Computed values

Compound, System, Functional, Remark, Log10 of the uptake rate on oxidised Cu over that on SiO2 (250 °C)
Cu2O(100) with 5.6 bridging OH per nm² (a model of copper's native oxide) versus amorphous SiO2 with 4.1 OH per nm², "initial uptake of MoCl5 after the inhibitor bis(dimethylamino)dimethylsilane (100 Pa; a layer with a one-molecule gap in each cell wherever it stays), precursor at 10 Pa", transition-state theory on r²SCAN+rVV10 (no better than guessing on published processes), "this method missed its lab check on sticking probabilities; first steps on ideal surfaces, not a film's selectivity; one patch of a glass that a learned potential made; the slab has a lower form; this approach missed its lab check on selectivity; uptake on oxidised Cu may be too high", 4.9